Within DFT (r2SCAN), the 193Ir Mössbauer spectrum of SrLa2YIr (P4/mmm) is found to have an isomer shift against Ir metal (Ir) of 3.71 mm/s. Within r2SCAN+SOC, C12H26Br2N2O2 (P-1) is found to have a valence spin splitting of 0.00 meV, a valence spin splitting coefficient α of 0.00 eV Å, a conduction spin splitting of 0.00 meV and a conduction spin splitting coefficient α of 0.00 eV Å.